DFT results

The reaction AlBr2* + F* + HBr(g) → AlBr3* + HF(g) at a top Al atom (originally bonded to 3 F and 3 O) on fluorinated α-Al2O3(0001), with 10.2 F per nm² (in a rebuilt form of the surface, 1.37 nm² cell) was studied in r2SCAN+rVV10 (remark: not checked against measurements; a state may be metastable; the surface has many rebuilt forms, and lower ones may exist), where its reaction energy of ligand uptake equals 0.71 eV. The reaction Sn* + DME(g) → Sn(DME)* (DME = 1,2-dimethoxyethane) at a top Sn atom (originally bonded to 6 F) on SnF₄ (001) (1.65 nm² cell) was studied in RPBE//r2SCAN+rVV10 (remark: not checked against measurements), where its reaction energy of ligand uptake equals -0.40 eV. The reaction Zr(NH2)2* + F* + NH3(g) → Zr(NH2)3* + HF(g) at the added Zr atom (originally bonded to 6 F) on β-phase ZrF₄(100) with a single added ZrF₄ unit (1.54 nm² cell) was studied in rev-vdW-DF2//r2SCAN+rVV10 (remark: not checked against measurements; a state may be metastable), where its reaction energy of ligand uptake equals 0.83 eV. Within RPBE//r2SCAN+rVV10, the reaction HfH3* + F* + SiH4(g) → HfH4* + SiH3F(g) at a top Hf atom (originally bonded to 6 F) on HfF₄ (1̄11) (1.78 nm² cell) (remark: not checked against measurements) is found to have a reaction energy of ligand uptake of 1.15 eV. Within rev-vdW-DF2//r2SCAN+rVV10, the reaction Sc* + PMe3(g) → Sc(PMe3)* at a top Sc atom (originally bonded to 6 F) on six-coordinated surface site of ScF₃(100) (1.62 nm² cell) (remark: not checked against measurements; a state may be metastable) is found to have a reaction energy of ligand uptake of -1.09 eV. The reaction In* + F* + CF3COOH(g) → In(CF3COO)* + HF(g) at a top In atom (originally bonded to 6 F) on InF₃ (011̄2) (1.17 nm² cell) was studied in r2SCAN+rVV10 (remark: not checked against measurements), where its reaction energy of ligand uptake equals -0.68 eV. Within HSE06-D3(BJ)//r2SCAN+rVV10, the reaction Sn(SCH3)3* + F* + CH3SH(g) → Sn(SCH3)4* + HF(g) at a top Sn atom (originally bonded to 5 O and 1 F) on fluorinated rutile SnO2(110), with 9.3 F per nm² (1.29 nm² cell) (remark: not checked against measurements; a state may be metastable; sensitive to the slab's thickness) is found to have a reaction energy of ligand uptake of 0.80 eV. The reaction Y* + F* + SiCl4(g) → YCl* + SiFCl3(g) at the added Y atom (originally bonded to 6 F) on YF₃(010) slab with one more YF₃ unit (1.66 nm² cell) was studied in r2SCAN+rVV10 (remark: not checked against measurements), where its reaction energy of ligand uptake equals -0.52 eV. The reaction Ni* + THF(g) → Ni(THF)* at the added Ni atom (originally bonded to 4 Cl) on NiCl₂(101̄4) slab with one more NiCl₂ unit (1.44 nm² cell) was studied in r2SCAN+rVV10 (remark: not checked against measurements), where its reaction energy of ligand uptake equals -1.46 eV. The reaction Ni* + F* + CH3OH(g) → Ni(OCH3)* + HF(g) at a top Ni atom (originally bonded to 5 F) on NiF2(110) (1.20 nm² cell) was studied in rev-vdW-DF2//r2SCAN+rVV10 (remark: not checked against measurements), where its reaction energy of ligand uptake equals -0.23 eV. Within r2SCAN+rVV10, the reaction Ag(CO)* + CO(g) → Ag(CO)2* at a top Ag atom (originally bonded to 4 Cl) on AgCl (100) (1.81 nm² cell) (remark: not checked against measurements; a state may be metastable; the whole slab distorted, so it may not be the real surface) is found to have a reaction energy of ligand uptake of -0.14 eV. Within RPBE//r2SCAN+rVV10, the reaction Zn* + NMe3(g) → Zn(NMe3)* at a top Zn atom (originally bonded to 5 F) on ZnF₂ (110) (1.65 nm² cell) (remark: not checked against measurements) is found to have a reaction energy of ligand uptake of -0.41 eV.